DFT results

## bare NiAl(110), surface Ni atom (bonded to 6 Al and 4 Ni, and to 2 Si of the adsorbate; 0.1 Å above the adsorbate-free surface's top heavy atom) beside intact adsorbed Si2H6, coverage 1.08 per nm²
r2SCAN+rVV10 results
remark: partly dissociated, with a bond stretched by over 18%
shortest Ni–Al bond length: 2.54 Å
largest bonded Ni–Al distance: 2.59 Å
min. Ni-Ni bond distance: 2.85 Å
longest Ni-Ni bond distance: 2.98 Å
length of the Ni-Si bond to the adsorbed species: 2.28 Å